First-principles data

Within HSE06 ΔSCF on r2SCAN geometries, N_{O}-F_{O} in baddeleyite-type HfO2 (charge 0, on the O site with 3 Hf at 2.04 to 2.14 Å and the O site with 4 Hf at 2.14 to 2.25 Å, atom: Hf with 5 O at 2.05 to 2.23 Å, 1 N at 2.11 Å and 1 F at 2.31 Å, 2.1 Å from the defect) (remark: such values missed their lab check, which had only other elements; the frozen core may make Hf's shifts 10 to 20% too large) is found to have a Hf 4f XPS chemical shift relative to the defect-free host of -0.22 eV.
Within r2SCAN ΔSCF on r2SCAN+rVV10 geometries, an F atom (bonded to Si of the surface) of reacted XeF2 (split into FXe (on O) and F (on Si)) on dried amorphous SiO2, with strained, exposed Si and 1.4 free OH per nm² (coverage 0.69 per nm²) (remark: its lab check passed, but had no case like this; one small patch, and a learned potential made the glass; the surface is metastable, as it has a lower form; other products may be lower) is found to have a F 1s binding energy (referenced to the vacuum level of the adsorbate-free surface, calibrated to one measured line) of 692.79 eV.
bare RuAl(110) was studied in r2SCAN+rVV10, where its workfunction equals 4.8 eV.
Within DFT-r2SCAN, an O atom (bonded to 4 In at 2.13 to 2.52 Å) in In2O3 in the amorphous phase (quenched, defect-free, sample ID 4) (remark: such values missed their lab check; a learned potential made the glass) is found to have a ¹⁷O QCC (C_Q) of -2.28 MHz and a quadrupolar asymmetry parameter η_Q of 0.64.
Within LAK on r2SCAN geometries, a Ga atom (bonded to 4 O; 3.64 Å from the defect) at an O vacancy holding two H (charge +2; as one H on metal and a hydroxyl; the missing O was bonded to 3 Ga; nearest metals Ga at 2.0 Å, Ga at 2.2 Å, Ga at 2.6 Å, Ga at 3.2 Å and Ga at 3.4 Å) in In-Ga-O in the amorphous phase (In:Ga at. ratio 1:5) (remark: such values missed their lab check; a learned potential made the glass) is found to have a ⁷¹Ga QCC (C_Q) of 12.6 MHz.
H out-diffusion at the stepped Mo(321) surface (the most weakly bound atom of an adsorbed layer of 14.4 H atoms/nm² (8 per cell), with the others left on the surface, from its most stable site up to 2.15 Å deep to that on the surface, no tunneling) was studied in rev-vdW-DF2 + harmonic transition-state theory (remark: not checked against measurements; almost no barrier, so only a formal rate), where its log₁₀ k (T = 200 °C, k in s⁻¹) equals 13.0, its log₁₀ k (T = 300 °C, k in s⁻¹) equals 13.1 and its log₁₀ k (T = 400 °C, k in s⁻¹) equals 13.1.
Within r2SCAN+rVV10, NH2/freestanding 1L-MoS2 with V_S in the top S plane at a concentration of 1 per 16 sites of that plane (adsorbed without dissociation, 0.72/nm²) is found to have a net QTAIM charge of the adsorbate of -0.44 e, a vacuum level shift upon adsorption of -0.19 eV and an adsorbate magnetic moment, Hirshfeld spin analysis, magnitude of 0.06 Bohr magnetons.
AlClI2 adsorbed on the Al/Ni termination of NiAl(110) was studied in r2SCAN+rVV10//rev-vdW-DF2 (remark: the same calculation in rev-vdW-DF2 missed its lab check on binding energies; a pose with a barely broken bond is lower; some starts fell apart, so it may be short-lived), where its G_ads (harmonic), 10 Pa, 200 °C equals -0.75 eV, its G_ads (harmonic), 10 Pa, 300 °C equals -0.49 eV and its G_ads (harmonic), 10 Pa, 400 °C equals -0.23 eV.
The reaction C5H7O2* + H2 → Hacac + H* at a full inhibitor layer of acetylacetone (enol) (bound by Hacac + NH2* → C5H7O2* + NH3; 3.4 per nm²) on amorphous Si3N4, surface groups: 4.3 NH2/nm² + 4.3 NH/nm² (simulation cell cross-section 1.16 nm²) was studied in r2SCAN+rVV10 (remark: this method missed its lab check on layers' densities and losses; a higher saddle may lie on the way; its edge-sharing tetrahedra may be unusually reactive; one patch of a glass that a learned potential made; the slab has a lower form), where its activation energy from the adsorbed state equals 2.02 eV and its saddle-point energy relative to the isolated reactants equals 1.95 eV.
Within harmonic transition-state theory on RPBE//rev-vdW-DF2, the reaction Rh(MeCp)(chd)* → Rh(cyclo[CH2CHCHCHCHCH])(MeCp)* + H* on Rh(111) (chd: 1,3-cyclohexadiene) is found to have a 300 °C reverse rate constant per site at unit coverages, log10(k/s⁻¹) of 1.0 and a log10 of the reactive sticking coefficient at 300 °C of -13.4.
initially bare Pt(111), after adsorbing 7.5 H per nm² (0.80 nm² cell) was studied in rev-vdW-DF2//r2SCAN+rVV10 (remark: r2SCAN+rVV10 missed its lab check on level shifts; r2SCAN+rVV10's magnetism here may be an artefact), where its surface work function equals 5.62 eV and its change in work function from the unmodified surface equals -0.31 eV.
Within DFT-PBEsol, polar orthorhombic Hf0.5Zr0.5O2 (space group Pca2₁) ((101) epitaxial film, 0% biaxial strain, alloy modeled by one Hf16Zr16O64 SQS) (remark: not checked against measurements) is found to have a cell parameter a of 5.242 Å, a unit-cell edge b of 5.034 Å and a lattice parameter c of 5.055 Å.
Within transition-state theory on r2SCAN+rVV10, the reaction SiH2Cl2(g) → SiH2Cl* + Cl* (dissociative adsorption) at two bonded surface atoms (bare Ge and bare Ge) on otherwise H-covered Si(110) (1.25 nm² cell) (remark: this method missed its lab check on barriers) is found to have a log10 of the reaction rate per free site in s⁻¹ from the gas at 1 Torr and 400 °C of 0.5, a log10 of the reaction rate per free site in s⁻¹ from the gas at 1 Torr and 600 °C of 0.7, a log10 of the reaction rate per free site in s⁻¹ from the gas at 1 Torr and 800 °C of 0.8, a log10 of the reaction rate per free site in s⁻¹ from the gas at 1 Torr and 1000 °C of 1.0, a log10 of the rate constant in s⁻¹ from the adsorbed state at 400 °C of 8.9 and a log10 of the rate constant in s⁻¹ from the adsorbed state at 600 °C of 9.5.
Within rev-vdW-DF2, an interstitial carbon impurity just beneath the (111) face of iridium (1.7 C nm⁻², minimum-energy site for 2.15 Å ≤ depth ≤ 4.3 Å) (remark: this method missed its lab check on pure metals) is found to have an absorption energy E_abs (C from gaseous CH4 minus 2 H2, negative values exothermic) of 3.48 eV and an energy with respect to surface-adsorbed C of 2.01 eV.
gaseous Ni(allyl)2 was studied in PBE0-D3(BJ), where its shortest Ni-C bond in the coordination sphere of the central atom equals 1.957 Å, its longest nickel-carbon distance from centre to ligand equals 1.997 Å, its intrinsic atomic orbital partial charge on the central nickel equals 0.78 e and its QTAIM charge on the central Ni equals 0.54 e.
A substrate-free layer, 1.11 nm thick, parallel to the (001) plane of orthorhombic NiSi (space group Pnma) (16 atomic planes, Si termination top and bottom, bulk-truncated d_12(Si–Ni) = 0.59 Å, 300 K, I ∥ [100]) was studied in RPBE on rescaled r2SCAN geometries (remark: not checked against measurements), where its ballistic Landauer conductance per width equals 6.09 G₀/nm, its ballistic conductance normalised to cross-sectional area equals 0.417 ×10¹⁵ S/m², its Sharvin conductance per unit area relative to the bulk value equals 0.654 and its electrical conductivity normalized to the bulk value for the same constant relaxation time equals 0.405.
Within r2SCAN+rVV10, one Ti atom on suspended graphene with a C mono-vacancy under 6% tensile biaxial strain (relaxed adsorption geometry) (remark: this method missed its lab check) is found to have an out-of-plane distance from the centre plane of the sheet of 0.97 Å.
Within rev-vdW-DF2, SiIN(CH3)2 adsorbed on Si-terminated ZrSi2(021) (axes c < a < b) is found to have a net atoms-in-molecules (AIM) charge of the adsorbate of -0.15 e, a work function shift on adsorption at 1 adsorbate per 0.92 nm² of -0.46 eV and a highest harmonic vibrational frequency of the adsorbate of 2985 1/cm.
Within optB88-vdW//r2SCAN+rVV10, aniline adsorbed on clean (110) facet of W (simulation cell cross-section 1.13 nm²) (remark: not checked against measurements) is found to have a molecular adsorption energy (negative if bound) of -2.91 eV.
interstitial N at the metastable form of the coincidence interface of Si-terminated NiSi2(111) with N-terminated TiN(111) (one solute atom per 0.88 nm², matched at 7:12 surface cells, rotated by 10.9°, TiN strained by -2.8% and -2.8%) was studied in RPBE (remark: the same calculation in r2SCAN missed its lab check; an idealized interface, with no sites tried inside the TiN; the clean interface may be only metastable; the conductor would break within itself first; the fracture surfaces are metastable), where its change in ideal work of separation per segregant atom, Rice-Wang thermodynamic model, segregant on the NiSi2 fracture surface (negative if embrittling) equals -0.37 eV.
Within scalar-relativistic r2SCAN, a two-atom system of uncharged Mg and Ni in free space (lowest of the calculated electronic states) is found to have a HOMO energy at 1 Å of -3.66 eV, a HOMO energy at 1.1 Å of -3.92 eV, a HOMO energy at 1.2 Å of -3.90 eV, a HOMO energy at 1.3 Å of -3.86 eV, a HOMO energy at 1.4 Å of -3.77 eV and a HOMO energy at 1.5 Å of -3.37 eV.
Within ωB97M-V//r2SCAN+rVV10, SiMe3F adsorbed on bare α-Al2O3(0001) (coverage 0.73 per nm², reacted: split into SiC2H6F (on Al and O) and CH3 (on Al), 1 Si-C bond opened) (remark: not checked against measurements; other products may be lower) is found to have a ΔE_ads, reactive, from the gas phase (exothermic < 0) of -1.71 eV.
Within LAK on r2SCAN geometries, an O atom (bonded to 2 In, 1 Ga and 1 Zn; 2.87 Å from the defect) at an O vacancy holding two H (charge 0; as two H on metals; the missing O was bonded to 2 In and 2 Zn; nearest metals Zn at 1.8 Å, Zn at 2.0 Å, In at 2.2 Å, Ga at 3.4 Å and Ga at 3.5 Å) in amorphous InGaZnO4 (cooled at 270 K/ps) (remark: such values missed their lab check; a learned potential made the glass; includes a lasting rearrangement of the glass) is found to have a ¹⁷O QCC (C_Q) of 1.91 MHz.
Within r2SCAN ΔSCF, a Ti atom (bonded to 1 O at 1.89 Å and 6 N at 2.07 to 2.33 Å; bonded to the added O; 2.1 Å into the electrode from the electrode's outer plane) at interstitial O (3.2 Å into the electrode from the electrode's outer plane) in a stack of non-crystalline HfO2 confined between the (001) faces of two TiN electrodes (remark: atoms' shifts narrowly missed their lab check; one small model of the interface; the stack has a lower, rebuilt form) is found to have a XPS binding-energy shift of Ti 2p from the same atom's defect-free value of 0.26 eV.